DFT results

[HSE06] RuNiPt₄ (#38): DOS near EF (about ±0.4 eV) = 0.544 states/eV per atom, spin polarization around the Fermi energy = -7.03 %, highest spin magnetic moment among all atomic sites = 1.794 μ_B
[r2SCAN] Co₂Pt (#62): DOS near EF (about ±0.4 eV) = 0.838 states/eV per atom, spin polarization around the Fermi energy = -73.20 %, highest spin magnetic moment among all atomic sites = 2.040 μ_B